Calculated properties

zinc-blende InP (space group F-43m), Be on In's site next to P on In's site, charge -1, atom: Be with 4 P at 2.22 Å, part of the defect by r2SCAN ΔSCF (remark: such values missed their lab check, which had only other elements; one k-point can split like atoms by about 0.3 eV; functionals differ on Be's initial-state shifts) → initial-state Be 1s binding-energy shift with respect to the Be_In defect with charge -1 -0.13 eV, final-state component of the Be 1s CLS (vs. Be_In with q = -1) -0.07 eV